Calculated properties

We ran r2SCAN meta-GGA on Y8FeGa2 (space group C2/m, no. 12) and found that its site moments (Fe) is 2.68 μB.
When RaCr(PO4)2 (space group C2/m, no. 12) is calculated with r2SCAN+U, the site moments (Cr) is 1.78 μB.
We ran r2SCAN meta-GGA on CaNpF6 (space group Fm-3m, no. 225) and found that its site moments (Np) is 2.57 μB.
When NaCrF6 (space group P-1) is calculated with r2SCAN+U, the site moments (Cr) is 0.86 μB.
We ran r2SCAN meta-GGA on KEu(NH2)3 (space group P2_1/c, no. 14) and found that its site moments (Eu) is 6.68 μB.
When SrIn2UCl8 (space group Pmmm) is calculated with r2SCAN+rVV10, the site moments (U) is 1.93 μB.
When K2Pu2VS6 (space group C2/m, no. 12) is calculated with r2SCAN+rVV10, the site moments (Pu) is 4.30 μB and the site moments (V) is 1.99 μB.
We ran r2SCAN meta-GGA on FeNi4Ru (space group P-1, no. 2) and found that its site moments (Fe) is 3.15 μB and its site moments (Ru) is 0.47 μB.